Calculated properties

Task: estimate the transition-state theory on optB88-vdW//r²SCAN+rVV10 result for the reaction [C4H9S]* + SiH(NMe2)3 → NMe2* + [C4H9S]SiH(NMe2)2 (SiH(NMe2)3 = tris(dimethylamino)silane) at a full inhibitor layer of butanethiol (bound by BuSH → C4H9S* + ½ H2; 6.1 per nm²) on bare Cu(111) (1.48 nm² cell, gas at 10 Pa) (remark: not checked against measurements; a surface atom is drawn up, over an unknown barrier; an inhibitor lifts off the surface, over an unknown barrier; from a constrained structure, not a true saddle; with estimated vibrations).
Answer: log10[k(250 °C)/s⁻¹] for the adsorbed precursor state reacting -32.9